At the r²SCAN+rVV10 (on a learned potential's structures, which DFT didn't relax again where its forces were small, with any size correction from that potential's own relaxations) level, Cu2CdSnTe3S in Cm (ion: Cu, by: vacancy, directions: 1) shows a Cu vacancy migration barrier along the lowest-energy path of 1.04 eV.